rev-vdW-DF2 gives C diffusion into the Ir(111) surface (1.7 C atoms/nm², from its most stable site on the surface to that up to 2.15 Å deep) an effective barrier for the overall process, ZPE not included of 1.77 eV, a zero-point energy correction to the barrier of -0.02 eV and a prefactor of the rate constant at 300 °C of 7.6e+12 s⁻¹.